DFT-HSE06 run on Zn2FeAl3O8 (R-3m) finished: calculated minimum direct energy gap = 3.78 eV
DFT-PBEsol run on ZrIrZn (Cmcm) finished: shear elastic modulus = 74 GPa, elastic modulus = 196 GPa